DFT results

According to DD-PBE0 on HSE06 geometries, Ga on Si's site next to Se on Si's site in diamond cubic Si (Fd-3m) (charge 0, spin 1/2, about C3v symmetry, nucleus: Se with 3 Si at 2.49 Å and 1 Ga at 2.63 Å, part of the defect, 2.49 Å from the atom with the most spin) (remark: probably depends on the cell's size; the isotropic part lacks core polarization) has an isotropic ⁷⁷Se hyperfine coupling constant of 1190 MHz and a ⁷⁷Se dipolar hyperfine constant T (A∥ = A_iso + 2T) of 11.8 MHz.
According to PBEsol on HSE06 geometries, Se on O's site in monoclinic HfO2 (P21/c) (charge +3, spin 1/2, on the O site with 3 Hf at a mean 2.08 Å, about C1 symmetry, nucleus: Se with 2 O at 1.93 to 1.98 Å and 3 Hf at 2.55 to 2.83 Å, part of the defect and with the most spin) (remark: this charge is never the stable one; the isotropic part lacks core polarization; in a test radical the isotropic part was over 25% off the all-electron value) has an isotropic ⁷⁷Se hyperfine coupling constant of 995 MHz and a ⁷⁷Se dipolar hyperfine constant T (A∥ = A_iso + 2T) of 233 MHz.